Computed values

| Compound | Case | Method | Remark | Result |
|---|---|---|---|---|
| InGaZnO₄ in the amorphous phase | O atom (of a hydroxyl; neighbours Ga at 1.87 Å (which has 4 O), In at 2.21 Å (6 O); H at 0.991 Å; 0.99 Å from the defect) at interstitial H (charge +1; as a hydroxyl; nearest metals Ga at 2.4 Å, Ga at 2.5 Å, In at 2.5 Å, In at 2.6 Å and Zn at 3.3 Å) | HSE06 on r2SCAN geometries | such values missed their lab check; a learned potential made the glass | NQCC C_Q for ¹⁷O 6.91 MHz; electric-field-gradient (EFG) asymmetry η 0.61 |
| Cl-for-O substitution in amorphous In-Ga oxide with 1 In to every 5 Ga | in place of an O atom that had three Ga nearest neighbors at 1.83, 1.95 and 1.95 Å | HSE06 (relaxed in HSE06) | a learned potential made the glass; not checked against measurements; one site in one model | (1+/1-) thermodynamic transition level below the conduction band edge -0.46 eV |
| SiO₂/4H-SiC(1-100) interface | O atom (bonded to 2 Si at 1.63 to 1.64 Å with an angle of 125°; 3.0 Å from the defect's centre; 2.8 Å into the amorphous SiO2 from the interface) at a Si dangling bond (backed by three C) with added F (charge 0; 0.3 Å into the amorphous SiO2 from the interface) in a stack | PBEsol ΔSCF on HSE06 geometries | atoms' shifts narrowly missed their lab check; one small model of the interface | O 1s core-level shift (CLS) referenced to the same atom in the defect-free cell -0.08 eV; initial-state contribution to the O 1s core-level shift relative to the same atom without the defect -0.15 eV; final-state contribution to the O 1s core-level shift relative to the same atom without the defect 0.07 eV |
| amorphous SiO₂ surface bearing 4.1 OH groups per nm² | reaction O-[C5H13O2Si]* + Mo(NtBu)2(NMe2)2 → O-Mo(NtBu)2(NMe2)* + [C5H13O2Si]NMe2 (Mo(NtBu)2(NMe2)2 = bis(tert-butylimido)bis(dimethylamido)molybdenum) at a full inhibitor layer of trimethoxy(propyl)silane (bound by Si(nPr)(OMe)3 + H* → SiC5H13O2* + CH4O; 2.8 per nm²), less one molecule per cell,, 1.45 nm² supercell | r2SCAN+rVV10 | an unconfirmed saddle; one patch of a glass that a learned potential made; the slab has a lower form | interatomic distance between the reacting silicon and nitrogen atoms at the transition state 1.86 Å; interatomic distance between the reacting molybdenum and oxygen atoms at the transition state 2.49 Å; interatomic distance between the reacting silicon and oxygen atoms at the transition state 2.20 Å; interatomic distance between the reacting molybdenum and nitrogen atoms at the transition state 2.21 Å |
| CHCHCHCCH adsorbed on Al-terminated RuAl(100) | - | r2SCAN+rVV10//rev-vdW-DF2 | the same calculation in rev-vdW-DF2 missed its lab check | ΔEf [CH₄(g)/H₂(g) reference] 6.96 eV |
| HfO₂(-111) (monoclinic, hydroxylated, 2.3 terminal OH nm⁻² + 2.3 bridging OH nm⁻²) | Ta atom (in C10H31N5Ta; bonded to 5 N, and to O of the surface) of reacted Ta(NMe2)5 (turned into C10H31N5Ta (with H from the slab, on Hf and O)), surface coverage 0.76 nm⁻² | r2SCAN+rVV10 | other products may be lower | min. Ta-N bond distance 2.01 Å; maximum Ta–N bond length 2.51 Å; Ta–O(surf) bond length 1.93 Å; height above the topmost non-hydrogen atom of the adsorbate-free surface 2.0 Å |
| B1-phase AlN with Ca occupying 16.7% and Ti occupying 16.7% of cation sites | zero stress, one Al₃₂Ca₈Ti₈N₄₈ special quasirandom structure (SQS) | r2SCAN+rVV10 | - | average volume per cation 18.97 Å3 |
| reaction of adsorbed HI with adsorbed O to give adsorbed OH and adsorbed I on the (110) surface of CoAl terminated by both Al and Co | - | harmonic transition-state theory on r2SCAN+rVV10//rev-vdW-DF2 | the same calculation in rev-vdW-DF2 missed its lab check on barriers; no saddle was found on the path; the slab's lower magnetic state isn't used | log10 of the forward reaction rate per site in s⁻¹ at unit coverages and 200 °C 12.5; log10 of the forward reaction rate per site in s⁻¹ at unit coverages and 300 °C 12.7; log10 of the forward reaction rate per site in s⁻¹ at unit coverages and 400 °C 12.9; log10 of the reverse rate coefficient in s⁻¹ per surface site at 300 °C, for unit coverages of the reacting species -2.3 |
| (2×1)-reconstructed Si(100) surface with one Si–OH and one Si–H per dimer, all Si–OH on the same side of the row | Si atom (in SiH3; bonded to 3 H, and to O of the surface) of reacted Si2H6 (split into SiH3 (on Si) and H4OSi (with OH from the slab, with no bond to the surface)), surface coverage 0.85 nm⁻² | PBEsol ΔSCF on r2SCAN+rVV10 geometries | not checked against measurements; other products may be lower | Si 2p3/2 BE shift (reference: Si attached to Si and 3 H in Si₂H₆ vapor) -0.93 eV |
| adsorbate-free Ru (0001) facet | F atom (bonded to Ta, and to Ru of the surface; one of 3 alike) of intact adsorbed TaF5, surface coverage 0.99 nm⁻² | r2SCAN+rVV10 | - | F–Ta bond length 2.00 Å; F–Ru(surf) bond length 2.15 Å; height above the topmost non-hydrogen atom of the adsorbate-free surface 2.1 Å |
| aqueous oxidation of the Si-Si bond of Si(SiH3)(NH2)(OH)-SiH3 (a cluster model of silicon with nitrogen) by HO2⁻ | 3 extra explicit H2O, [etchant] = 1 M, multistep oxidation pathway | B3LYP-D4/C-PCM | this method missed its lab check | free energy rise between the two structures that determine the ωB97M-V barrier (25 °C) 42.6 kJ mol⁻¹ |
| C₂H₅/Ir(111) adsorption system | - | optB88-vdW//rev-vdW-DF2 | the same calculation in rev-vdW-DF2 missed its lab check | ΔEf [CH₄(g)/H₂(g) reference] 0.75 eV |